DFT results

r2SCAN+rVV10 predicts that P42/nmc HfO2(101) on P-3m1 La2O2S(0001) has a work of separation W_sep of 1.49 J/m2, a minimum interfacial distance of 2.03 Å and a potential step due to the interface dipole of 2.00 eV.

r2SCAN+rVV10 with HSE06 band edges predicts that P-6m2 WC(11-20) on P2/c GdTaO4(001) (remark: this method failed a lab check: a barrier's change between two metals on one substrate; 4f levels left out) has a Φ_Bn of 1.20 eV and a Φ_Bp of 4.41 eV.